r²SCAN+D3(BJ) run on Al2GaIn2P3Sb2 (#8) finished: average volume per atom = 25 Å³ per atom
HSE06 run on Ba3IrO6 (#12) (remark: not the ground state) finished: maximum local spin moment = 1.469 μB
GFN1-xTB (tight binding) run on Al3AsP2 (#186) finished: softest optical mode frequency at q = 0 (negative if unstable) = 42.37 cm^-1
MACE-MPA-0 (machine-learned potential) run on PdPtAgGa (I4/mmm), +2% biaxial strain in the (001) plane finished: average volume per atom = 16 Å³ per atom